Within r2SCAN, V4Mo4Cr [I4/mmm, no. 139] is found to have a V 3d projected DOS at the Fermi level (states/eV per V atom) of 0.74, a Mo 4d projected DOS at the Fermi level (states/eV per Mo atom) of 0.37 and a Cr 3d projected DOS at the Fermi level (states/eV per Cr atom) of 0.57.